Calculated properties

Q: What does PBEsol on r2SCAN+rVV10 geometries give for perovskite-phase CaZrO3 ((001) film, 0% biaxial epitaxial strain, Pnma, a_pc ≤ b_pc) (remark: not checked against measurements)?
A: The ⟨Z*_aa⟩ of Ca is 2.45 e, the average Born effective charge of Ca along the b axis is 2.35 e, the mean Z*_cc(Ca) is 2.45 e, the ⟨Z*_aa⟩ of Zr is 5.85 e, the average Born effective charge of Zr along the b axis is 5.74 e and the mean Z*_cc(Zr) is 5.85 e.